Calculated properties

crystal; case; theory; remark; initial-state ΔBE(O 1s) vs. the O mean in the defect-free film [eV]; initial-state ΔBE(O 1s) vs. the same atom without the defect [eV]
non-crystalline InGaZnO4; "O atom (bonded to 1 In, 1 Ga and 1 Zn; 3.26 Å from the defect) at an O vacancy (charge +2; the missing O was bonded to 2 In and 2 Zn; nearest metals Zn at 2.0 Å, In at 2.2 Å, In at 2.5 Å, Zn at 2.6 Å and Ga at 3.1 Å)"; r2SCAN; "not checked against measurements; a learned potential made the glass; includes a lasting rearrangement of the glass; without the cell's charged background, about 0.2 eV higher per unit of positive charge; with the core hole its sign may differ"; 0.00; 0.02